## ordered Na0.5Li0.5C (C2/c, no. 15), +0.75% equibiaxial strain in (001)
PBE0@PBE results
computed smallest valence-to-conduction band gap at the same k-point: 5.546 eV

## TaNbO5 (tantalum niobium oxide) (P21/m, no. 11)
PBE results
computed band gap: 2.09 eV